DFT results

## hexagonal Mn₅Ge₃(0001) deposited on hexagonal InN(0001)B, coincidence cell 2
r2SCAN+rVV10 results
d_min (film–substrate): 1.91 Å
potential step due to the interface dipole: -1.54 eV